## CaLa4Si3O13 (P63)
DFT-r2SCAN results
ΔH_f: -3.57 eV per atom

## PbCd2I6 (R-3)
r²SCAN+rVV10 results
ΔH_f: -0.71 eV per atom

## 4H-BaRhO3 (P63/mmc)
DFT-r2SCAN results
ΔH_f: -1.86 eV per atom

## monoclinic AlNbO4 (C2/m)
r²SCAN+rVV10 results
ΔH_f: -3.13 eV per atom

## Cu8Ti15SiO40 (P1)
DFT-HSE06 results
ΔH_f: -2.50 eV per atom

## BaPd2P4 (I4/mmm)
DFT-r2SCAN results
ΔH_f: -0.76 eV per atom

## ordered Hg0.8Zn0.2Se (R3m)
r²SCAN+rVV10 results
ΔH_f: -0.33 eV per atom

## ZrCuSn (Pnma)
DFT-r2SCAN results
ΔH_f: -0.43 eV per atom